[DFT-r2SCAN] monoclinic Na₄SnGe₂S₆ [No. 5]: total magnetic moment per atom = 0.0 μB/atom